HfTa4C3N (Cm, No. 8) | r2SCAN meta-GGA | density of states within about 0.4 eV of the Fermi level 0.388 states/eV per atom | energy of mixing from HfTa4N4 and HfTa4C4 in the I4/m structure 5.992 meV/atom
CdZn4Te5 (100) surface (I-4, No. 82), 9.7 Å thick | HISS+SOC | computed smallest direct gap 2.358 eV
CdP2 (cadmium diphosphide) (Pna21, No. 33), tin-for-phosphorus substitution (SnP) (site 2 of 2), 1 out of 16 | r2SCAN meta-GGA | substitution energy 1.4 eV
TaNb2WS8 (Pmm2, No. 25), antimony-for-sulfur substitution (SbS) (next to 1 Nb and 2 Ta), 1 out of 16 | r2SCAN+rVV10 | density of states within about 0.4 eV of the Fermi level 0.485 states/eV per atom
RbLiO (Pnma), (100) surface, 9.7 Å film | HSE06 hybrid DFT | electron affinity 1.1 eV
CuIn2AsTe2 (100) surface (I-4m2, No. 119), 4.4 Å thick | GAM | computed smallest direct gap 0.433 eV
half-Heusler MgPdSb (110) surface (F-43m, No. 216), 15.5 Å thick | HISS | computed band gap 0.0 eV
Pd3Bi (Pmma), neutral Pd vacancy (site 3 of 4), 32-atom cell | HISS | density of states within about 0.4 eV of the Fermi level 0.351 states/eV per atom